Compound, Symmetry, Case, Theory, Result
tetragonal TaNiPt2, I4/mmm, "double counting: fixed, bands: r2scan, kelvin: 600", r2SCAN+DMFT at 600 K with a fixed double counting, "magnetic-ion character at the poorer band edge in DMFT, set to 0 if gapless or if a wide band determines the gap 0.00 %"
cubic Sc2Ni, Fd-3m, -, r²SCAN, mass per unit volume 4.50 g/cm³; energy above the lowest-energy combination of other phases 16 meV atom⁻¹; E_coh 4.55 eV per atom; total density of states (TDOS) at E_F 0.83 per eV per atom
α-silver gallate, -, -, r2SCAN+rVV10, total magnetic moment per atom 0.00 μ_B/atom
CrSCl, Pmmn, -, r2SCAN+rVV10, V/N 19.9 Å3/atom